Calculations on orthorhombic BaPdSn2 (Cmcm) with r²SCAN yield an optical absorption per unit volume of a small spherical particle in water between 400 and 700 nm of 23 μm²/μm³ and an optical absorption per unit volume of a small spherical particle in water between 700 and 1350 nm of 8.9 μm²/μm³. With r²SCAN, we obtain for Y5Mg4Ga (P4/mmm) an optical absorption per unit volume of a small spherical particle in water between 400 and 700 nm of 18 μm²/μm³ and an optical absorption per unit volume of a small spherical particle in water between 700 and 1350 nm of 6.0 μm²/μm³. With r²SCAN, we obtain for CrMnFeSb (F-43m) an optical absorption per unit volume of a small spherical particle in water between 400 and 700 nm of 9.3 μm²/μm³ and an optical absorption per unit volume of a small spherical particle in water between 700 and 1350 nm of 3.0 μm²/μm³. With r²SCAN, we obtain for orthorhombic Sc2ZrNi3Al3 (Amm2) an optical absorption per unit volume of a small spherical particle in water between 400 and 700 nm of 14 μm²/μm³ and an optical absorption per unit volume of a small spherical particle in water between 700 and 1350 nm of 5.1 μm²/μm³. With r²SCAN, we obtain for orthorhombic Sc2Cu3Ga (Fmmm) an optical absorption per unit volume of a small spherical particle in water between 400 and 700 nm of 24 μm²/μm³ and an optical absorption per unit volume of a small spherical particle in water between 700 and 1350 nm of 5.4 μm²/μm³. Calculations on orthorhombic YIrC2 (Amm2) with r²SCAN yield an optical absorption per unit volume of a small spherical particle in water between 400 and 700 nm of 15 μm²/μm³ and an optical absorption per unit volume of a small spherical particle in water between 700 and 1350 nm of 4.9 μm²/μm³. Calculations on Zr2Te3 (P21/m) with r²SCAN+rVV10 yield an optical absorption per unit volume of a small spherical particle in water between 400 and 700 nm of 14 μm²/μm³ and an optical absorption per unit volume of a small spherical particle in water between 700 and 1350 nm of 8.2 μm²/μm³. Calculations on tetragonal IrPd2Zn5 (I4/mmm) with r²SCAN yield an optical absorption per unit volume of a small spherical particle in water between 400 and 700 nm of 23 μm²/μm³ and an optical absorption per unit volume of a small spherical particle in water between 700 and 1350 nm of 4.7 μm²/μm³. Calculations on tetragonal BaAl2Si2 (I4/mmm) with r²SCAN yield an optical absorption per unit volume of a small spherical particle in water between 400 and 700 nm of 13 μm²/μm³ and an optical absorption per unit volume of a small spherical particle in water between 700 and 1350 nm of 4.4 μm²/μm³. With r²SCAN+U, we obtain for CuPdRh2O6 (Cmmm) an optical absorption per unit volume of a small spherical particle in water between 400 and 700 nm of 9.5 μm²/μm³ and an optical absorption per unit volume of a small spherical particle in water between 700 and 1350 nm of 8.1 μm²/μm³. Calculations on monoclinic V5Zn (C2/m) with r²SCAN yield an optical absorption per unit volume of a small spherical particle in water between 400 and 700 nm of 11 μm²/μm³ and an optical absorption per unit volume of a small spherical particle in water between 700 and 1350 nm of 4.0 μm²/μm³. Calculations on orthorhombic Sc2Ge5 (Pmmn) with r²SCAN yield an optical absorption per unit volume of a small spherical particle in water between 400 and 700 nm of 14 μm²/μm³ and an optical absorption per unit volume of a small spherical particle in water between 700 and 1350 nm of 3.7 μm²/μm³.